Calculated properties

bimolecular gas-phase insertion step SiCl2 + Pt(CH3)2(CO)2 → Pt(SiCl2CH3)(CH3)(CO)2 by ωB97X-D3(BJ) -> Hirshfeld charge on the Pt in the product 0.18 e, Hirshfeld charge on the Si in the product 0.21 e